Simulation summary

DFT-PBE gives the (110) surface of beta-LiAl (Fd-3m) (20.2 Å film) an electronic density of states near the Fermi level (within about 0.2 eV) of 0.184 states/eV per atom.
DFT-PBE predicts that Ta(W) (site 4 of 4) in ordered WS1.25Te0.75 (P3m1) (sublattice concentration 1/12) (remark: doubtful: it includes the strain energy of another functional's geometry) has a ΔE_sub of -1.37 eV.
rev-vdW-DF2 gives a γ-CuTi-type ZrAg(001) slab (d_slab = 19.6 Å) a theoretical bandgap of 0.00 eV.
SCAN predicts that Nb(Hf) in HfWCN (P3m1) (sublattice concentration 1/9) has an electronic density of states near the Fermi level (within about 0.4 eV) of 0.341 states/eV per atom.
rSCAN gives MgSe2 (P63/mmc) an electronic density of states near the Fermi level (within about 0.4 eV) of 0.112 states/eV per atom.
DFT-PBEsol predicts that orthorhombic perovskite yttrium scandate has a theoretical density of 4.994 g cm⁻³, a mean nearest-neighbor separation of 2.109 Å, an a-axis length of 5.690 Å, a b of 7.878 Å, a lattice constant c of 5.395 Å and a mean separation ⟨d⟩ between yttrium and its 8 closest neighbors of 2.470 Å. Experimentally, it has a density of 4.931 g/cm³ (perovskite, from unit-cell volume).
HSE06@PBE gives ordered In0.2Al0.8P (Cm) a theoretical bandgap of 1.82 eV.
PET-OMAD-S (machine-learned potential) predicts that Bi substituting for Ge (next to 3 Ge and 1 Si) in Ge2Si3 (C2/m) (1 in 12) has a ΔE_sub of 1.40 eV.
DFT-PBE predicts that Ge(As) (site 3 of 3) in Al6PAs3Sb2 (P1) (sublattice concentration 1/6) has a ΔE_sub of 1.38 eV.
DFT-r2SCAN gives Nb(Al) in Heusler TiAlRu2 (with 25% niobium) (remark: doubtful) an electronic density of states near the Fermi level (within about 0.4 eV) of 0.388 states/eV per atom.
DFT-PBE predicts that neutral H(i) in CuAu-type NiPt (simulation box of 32 atoms) has a largest displacement magnitude among host-lattice atoms of 0.044 Å.
DFT-r2SCAN predicts that AgLiCl2 (R-3m) has a V/N of 19.2 Å³ per atom.
DFT-PBEsol predicts that TaTiRu3Co3 (P4mm) has a theoretical bandgap of 0.00 eV.
HSE06@PBE gives Na2TaSbO6 (P21/c) a theoretical bandgap of 4.54 eV.
DFT-PBEsol predicts that a neutral H interstitial in Cs2Se (Pnma) (24-atom cell, Cs-rich) has an energy of formation of 1.42 eV.
DFT-PBEsol predicts that a MgZn2Te3(11-20) slab (P3m1) (d_slab = 6.5 Å) has a valence band maximum below the vacuum level of 5.37 eV.